Simulation summary

Q: What does r2SCAN+rVV10 give for a freestanding HfO2 thin film with (111) surfaces and 5 cation layers derived from the cubic P-43m structure (at -3% biaxial strain, bare, held to its symmetry) (remark: not checked against measurements; keeps its phase only while its symmetry is held)?
A: The mean cation–O bond length for 3-coordinate O on the negatively polarized surface is 2.17 Å, the mean net atomic charge from Bader analysis for oxygen bonded to 3 cations on the face at the negative end of the polarisation is -1.34 e, the mean cation–O bond length for 4-coordinate O on the negatively polarized surface is 2.17 Å and the mean net atomic charge from Bader analysis for oxygen bonded to 4 cations on the face at the negative end of the polarisation is -1.34 e.

Task: estimate the r2SCAN+rVV10 result for an unsupported 5-cation-layer (111) slab cleaved from ferroelectric o-ZrO2 (Pca21) (polar axis: c, biaxial strain: -3%, adsorbates: none, face labels: by as-cut polarization) (remark: not checked against measurements; the film left that phase as it relaxed, and what it became depends on the search).
Answer: mean cation–O bond length for 3-coordinate O on the positively polarized surface 2.20 Å, mean QTAIM charge of O with 3 nearest-neighbour cations at the polarisation's positive face -1.34 e, mean cation–O bond length for 4-coordinate O on the positively polarized surface 2.19 Å and mean QTAIM charge of O with 4 nearest-neighbour cations at the polarisation's positive face -1.34 e